Simulation summary

Q: What does HSE06+SOC give for holes in Ba$_2$ZnF$_6$ (space group I4/mmm)?
A: The thermoelectric power (TEP) at 900 K with doping of 1e+18 per cubic centimetre is 847 uV/K, the thermoelectric power (TEP) at 900 K with doping of 1e+19 per cubic centimetre is 648 uV/K, the thermoelectric power (TEP) at 900 K with doping of 1e+20 per cubic centimetre is 450 uV/K and the thermoelectric power (TEP) at 900 K with doping of 1e+21 per cubic centimetre is 248 uV/K.

Task: estimate the r2SCAN+SOC result for holes in silicon ditelluride (SiTe$_2$) (space group I$\bar{4}$2d) (remark: The undoped crystal's own electrons and holes change the coefficient by 10 μV/K or more up to 10¹⁸ per cm³ at 900 K, and the second set's often at heavier doping and lower temperature too. Those values hang on the gap, and on giving electrons and holes the same relaxation time. r2SCAN usually makes a gap too narrow. HSE06 gives these bands a gap of 1.35 eV).
Answer: thermoelectric power (TEP) at 900 K with doping of 1e+18 per cubic centimetre 596 uV/K, thermoelectric power (TEP) at 900 K with doping of 1e+19 per cubic centimetre 436 uV/K, thermoelectric power (TEP) at 900 K with doping of 1e+20 per cubic centimetre 258 uV/K and thermoelectric power (TEP) at 900 K with doping of 1e+21 per cubic centimetre 133 uV/K

Task: estimate the r2SCAN+SOC result for electrons in Cs2PdI2Cl4 (space group I4/mmm) (remark: The undoped crystal's own electrons and holes change the coefficient by 10 μV/K or more up to 10¹⁹ per cm³ at 900 K, and the second set's often at heavier doping and lower temperature too. Those values hang on the gap, and on giving electrons and holes the same relaxation time. r2SCAN usually makes a gap too narrow. HSE06 gives these bands a gap of 1.30 eV).
Answer: thermoelectric power (TEP) at 900 K with doping of 1e+18 per cubic centimetre -441 uV/K, thermoelectric power (TEP) at 900 K with doping of 1e+19 per cubic centimetre -426 uV/K, thermoelectric power (TEP) at 900 K with doping of 1e+20 per cubic centimetre -251 uV/K and thermoelectric power (TEP) at 900 K with doping of 1e+21 per cubic centimetre -67 uV/K

Task: estimate the HSE06+SOC result for conduction electrons in tetragonal Sr$_2$CaWO$_6$.
Answer: thermoelectric power (TEP) at 900 K with doping of 1e+18 per cubic centimetre -755 uV/K, thermoelectric power (TEP) at 900 K with doping of 1e+19 per cubic centimetre -557 uV/K, thermoelectric power (TEP) at 900 K with doping of 1e+20 per cubic centimetre -360 uV/K and thermoelectric power (TEP) at 900 K with doping of 1e+21 per cubic centimetre -174 uV/K

Q: What does HSE06+SOC give for conduction electrons in Heusler Ru$_2$TiSi?
A: The thermoelectric power (TEP) at 900 K with doping of 1e+18 per cubic centimetre is -172 uV/K, the thermoelectric power (TEP) at 900 K with doping of 1e+19 per cubic centimetre is -426 uV/K, the thermoelectric power (TEP) at 900 K with doping of 1e+20 per cubic centimetre is -250 uV/K and the thermoelectric power (TEP) at 900 K with doping of 1e+21 per cubic centimetre is -122 uV/K.

Task: estimate the r2SCAN+SOC result for conduction electrons in NaAlGe (space group P4/nmm) (remark: The undoped crystal's own electrons and holes change the coefficient by 10 μV/K or more up to 10²⁰ per cm³ at 300 K, up to 10²⁰ at 600 K and up to 10²⁰ at 900 K, and the second set's often at heavier doping and lower temperature too. Those values, of which some even have their sign reversed, hang on the overlap, and on giving electrons and holes the same relaxation time. r2SCAN can close a real gap. HSE06 gives these bands no gap).
Answer: thermoelectric power (TEP) at 900 K with doping of 1e+18 per cubic centimetre 50 uV/K, thermoelectric power (TEP) at 900 K with doping of 1e+19 per cubic centimetre 49 uV/K, thermoelectric power (TEP) at 900 K with doping of 1e+20 per cubic centimetre 37 uV/K and thermoelectric power (TEP) at 900 K with doping of 1e+21 per cubic centimetre -79 uV/K

Task: estimate the r2SCAN+SOC result for conduction electrons in ZnPtO$_3$ (space group R$\bar{3}$).
Answer: thermoelectric power (TEP) at 900 K with doping of 1e+18 per cubic centimetre -784 uV/K, thermoelectric power (TEP) at 900 K with doping of 1e+19 per cubic centimetre -586 uV/K, thermoelectric power (TEP) at 900 K with doping of 1e+20 per cubic centimetre -388 uV/K and thermoelectric power (TEP) at 900 K with doping of 1e+21 per cubic centimetre -191 uV/K

Q: What does r2SCAN+SOC give for conduction electrons in ordered Sr$_{0.5}$Ca$_{0.5}$SnO$_3$ (space group Pmn2$_1$)?
A: The thermoelectric power (TEP) at 900 K with doping of 1e+18 per cubic centimetre is -517 uV/K, the thermoelectric power (TEP) at 900 K with doping of 1e+19 per cubic centimetre is -321 uV/K and the thermoelectric power (TEP) at 900 K with doping of 1e+20 per cubic centimetre is -142 uV/K.

Task: estimate the r2SCAN+SOC result for holes in thallium(I) formate (TlHCO$_2$) (space group Pnna).
Answer: thermoelectric power (TEP) at 900 K with doping of 1e+18 per cubic centimetre 710 uV/K, thermoelectric power (TEP) at 900 K with doping of 1e+19 per cubic centimetre 512 uV/K, thermoelectric power (TEP) at 900 K with doping of 1e+20 per cubic centimetre 315 uV/K and thermoelectric power (TEP) at 900 K with doping of 1e+21 per cubic centimetre 130 uV/K

Q: What does HSE06+SOC give for holes in germanium monoselenide (GeSe) (space group R$\bar{3}$m)?
A: The thermoelectric power (TEP) at 900 K with doping of 1e+18 per cubic centimetre is -89 uV/K, the thermoelectric power (TEP) at 900 K with doping of 1e+19 per cubic centimetre is -56 uV/K and the thermoelectric power (TEP) at 900 K with doping of 1e+20 per cubic centimetre is 122 uV/K.

Q: What does r2SCAN+SOC give for holes in LuBiO4 (space group C2/c) (remark: The undoped crystal's own electrons and holes change the coefficient by 10 μV/K or more up to 10¹⁹ per cm³ at 900 K, and the second set's often at heavier doping and lower temperature too. Those values, of which some even have their sign reversed, hang on the gap, and on giving electrons and holes the same relaxation time. r2SCAN usually makes a gap too narrow. HSE06 gives these bands a gap of 2.07 eV)?
A: The thermoelectric power (TEP) at 900 K with doping of 1e+18 per cubic centimetre is -208 uV/K, the thermoelectric power (TEP) at 900 K with doping of 1e+19 per cubic centimetre is 606 uV/K, the thermoelectric power (TEP) at 900 K with doping of 1e+20 per cubic centimetre is 451 uV/K and the thermoelectric power (TEP) at 900 K with doping of 1e+21 per cubic centimetre is 258 uV/K.

Task: estimate the HSE06+SOC result for holes in Ba$_4$B$_2$ON$_4$ (space group Cmce).
Answer: thermoelectric power (TEP) at 900 K with doping of 1e+18 per cubic centimetre 765 uV/K, thermoelectric power (TEP) at 900 K with doping of 1e+19 per cubic centimetre 567 uV/K, thermoelectric power (TEP) at 900 K with doping of 1e+20 per cubic centimetre 369 uV/K and thermoelectric power (TEP) at 900 K with doping of 1e+21 per cubic centimetre 177 uV/K